Simulation summary

1. Sn8Au2NiCo in I4/mmm: r2SCAN+rVV10 (remark: doubtful) ΔE_mix vs. P4/mmm NiAuSn4 and P4/mmm CoAuSn4 -1.657 meV per atom